Calculations on Cs2Au2Cl5 [P-1] with r²SCAN yield an ωp,min over all directions of 0.01 eV and a resistivity × mean free path (ρλ) of 113.9 10⁻¹⁶ Ω m².
Calculations on SnNbSe2 [P-6m2] with r²SCAN yield an ωp,min over all directions of 1.96 eV, a highest Drude plasma frequency along any direction of 4.36 eV, a vF (rms) of 6.52 10⁵ m/s, a resistivity × mean free path (ρλ) of 27.6 10⁻¹⁶ Ω m², a ρλ along the best axis of 21.2 10⁻¹⁶ Ω m² and a (ρλ)_max (worst axis) of 71.2 10⁻¹⁶ Ω m².
Calculations on Cu2LaSi2 [I4/mmm] with r²SCAN yield an ωp,min over all directions of 4.94 eV, a highest Drude plasma frequency along any direction of 5.04 eV, a vF (rms) of 7.56 10⁵ m/s, a resistivity × mean free path (ρλ) of 15.4 10⁻¹⁶ Ω m², a ρλ along the best axis of 13.8 10⁻¹⁶ Ω m² and a (ρλ)_max (worst axis) of 16.4 10⁻¹⁶ Ω m².
With GGA-PBE, we obtain for Al5HfSiV [Pmm2] an ωp,min over all directions of 1.75 eV, a highest Drude plasma frequency along any direction of 2.19 eV, a vF (rms) of 2.77 10⁵ m/s, a resistivity × mean free path (ρλ) of 38.2 10⁻¹⁶ Ω m², a ρλ along the best axis of 30.6 10⁻¹⁶ Ω m² and a (ρλ)_max (worst axis) of 49.8 10⁻¹⁶ Ω m².
With GGA-PBEsol, we obtain for Ge3Ru2Sc3 [Cmcm] an ωp,min over all directions of 1.58 eV, a highest Drude plasma frequency along any direction of 2.68 eV, a vF (rms) of 2.67 10⁵ m/s, a resistivity × mean free path (ρλ) of 30.9 10⁻¹⁶ Ω m², a ρλ along the best axis of 20.4 10⁻¹⁶ Ω m² and a (ρλ)_max (worst axis) of 49.3 10⁻¹⁶ Ω m².
Calculations on CuSiSr [P-6m2] with r²SCAN yield an ωp,min over all directions of 1.69 eV, a highest Drude plasma frequency along any direction of 5.89 eV, a vF (rms) of 6.42 10⁵ m/s, a resistivity × mean free path (ρλ) of 14.7 10⁻¹⁶ Ω m², a ρλ along the best axis of 10.7 10⁻¹⁶ Ω m² and a (ρλ)_max (worst axis) of 62.8 10⁻¹⁶ Ω m².
With r²SCAN, we obtain for AuNTh [P4/nmm] an ωp,min over all directions of 1.57 eV, a highest Drude plasma frequency along any direction of 5.13 eV, a vF (rms) of 8.56 10⁵ m/s, a resistivity × mean free path (ρλ) of 24.7 10⁻¹⁶ Ω m², a ρλ along the best axis of 17.8 10⁻¹⁶ Ω m² and a (ρλ)_max (worst axis) of 108.0 10⁻¹⁶ Ω m².
Calculations on LaPRu [Pnma] with r²SCAN yield an ωp,min over all directions of 1.88 eV, a highest Drude plasma frequency along any direction of 2.64 eV, a vF (rms) of 2.46 10⁵ m/s, a resistivity × mean free path (ρλ) of 30.5 10⁻¹⁶ Ω m², a ρλ along the best axis of 23.9 10⁻¹⁶ Ω m² and a (ρλ)_max (worst axis) of 37.6 10⁻¹⁶ Ω m².